Computed values

Within PET-OMat-S+D3(BJ) (machine-learned potential), Ga4AlPAs4 (#8) is found to have a formation energy from the elements of -0.33 eV per atom. CdSi2 (#166) was studied in DFT-r2SCAN, where its formation energy from the elements equals 0.32 eV per atom. ZrGe3O8 (#65) was studied in MACE-MPA-0 (machine-learned potential), where its formation energy from the elements equals -2.13 eV per atom. Within revPBE, Ba2TiPbO6 (#123) (remark: doubtful: it includes the strain energy of another functional's geometry) is found to have a formation energy from the elements of -2.25 eV per atom.